Calculations on a surface F atom (bonded to 3 Hf; 3.6 Å below the adsorbate-free surface's top heavy atom; one of 2 alike) beside intact adsorbed NMe3 on fluorinated monoclinic HfO2(-111), with 18.3 F per nm² (coverage 0.76 per nm²) with r2SCAN ΔSCF on r2SCAN+rVV10 geometries (remark: its lab check passed, but had no case like this; the surface is metastable, as it has a lower form; a bond of the surface opens) yield a F 1s core ionization energy (relative to the vacuum level of the surface with no adsorbate, calibrated using one experimental peak) of 692.84 eV.